Calculated properties

According to r2SCAN+rVV10, TiCl4 adsorbed on a full inhibitor layer of aniline (bound by aniline → C6H6N* + ½ H2; 1.9 per nm²), less one molecule per cell, on clean ruthenium (0001) surface (1.57 nm² surface unit cell) has a nearest-neighbour distance from the molecule's Cl to surface Ru of 2.43 Å, a nearest-neighbour distance from the molecule's Ti to surface Ru of 2.29 Å, a precursor Ti height above the top non-hydrogen atom of the undisturbed layer of 0.0 Å and a Bader charge of the adsorbate of -0.76 e.